{"formula": "β-silver telluride", "sg": "P2_1/c, monoclinic", "case": "Pb_Ag (8-fold site), x_Pb = 12.5%", "xc": "DFT-PBEsol", "calculated energy gap between occupied and unoccupied states [eV]": 0.000}